We ran r2SCAN+rVV10 on Ba3Te (R-3m) and found that its magnetic moment is 0.00 μ_B/atom.

When Ba3PtIn2 (C2/c) is calculated with DFT (r2SCAN), the electric field gradient (EFG) Vzz at indium nuclei is -10.1 ×10²¹ V/m², the In quadrupolar asymmetry parameter ηQ is 0.31, the abs(CQ) for In is 188 MHz and the highest ν_NQR(In) is 31.1 MHz.

When ScZrTa2C4 (I4/mmm) is calculated with DFT (r2SCAN), the density of electronic states at εF is 0.19 per eV per atom.

When C30H38N4O6S2 (P-1) is calculated with r2SCAN+rVV10, the atomic volume is 9.0 Å³/atom.